Computed values

Calculations on Fe3Co4Ga (R-3m) with DFT-r2SCAN yield an E_form of -0.24 eV atom⁻¹.
With DFT-HSE06, we obtain for BaMnO2 (C2/c) an electronic band gap at the HSE06 level of 2.17 eV.
With DFT-HSE06, we obtain for Co1 Fe3 Li2 O6 (C2/m, monoclinic) an electronic band gap at the HSE06 level of 1.33 eV.
With DFT-HSE06, we obtain for Br4 Ca1 Ge1 (R-3m, rhombohedral) a calculated electronic band gap of 3.01 eV.
With r²SCAN+rVV10, we obtain for Cu1 Ge1 La1 Se4 (I-4, tetragonal) an E_form of -1.00 eV atom⁻¹.
Calculations on Al1 Zn1 Zr1 (Imma, orthorhombic) with DFT-r2SCAN yield a mean atomic volume of 17.0 Å³ per atom.
Calculations on Al1 Li1 O3 V1 (C2/m, monoclinic) with DFT-r2SCAN yield a mass density of 4.31 g/cm³, a formation energy ΔE_cp relative to the most competing phases of 40 meV per atom and a crystal binding energy relative to isolated atoms of 5.76 eV atom⁻¹.
With DFT-HSE06, we obtain for Na4CuAuBi2 (C2/m) a calculated minimum direct energy gap of 0.87 eV.
With DFT-r2SCAN, we obtain for Bi2 Ca1 Cu2 O8 Sr2 (I4/mmm, tetragonal) a net spin moment of 0.00 μ_B/atom.
With r²SCAN+rVV10, we obtain for F6 Fe2 K1 (C2/m, monoclinic) a net spin moment of 0.00 μ_B/atom.
Calculations on Rh2 Sb2 Sr1 (I4/mmm, tetragonal) with DFT-r2SCAN yield a calculated electronic band gap of 0.00 eV.
With r²SCAN+U+rVV10, we obtain for F4 K1 Mn1 (P-1, triclinic) an E_form of -2.91 eV atom⁻¹.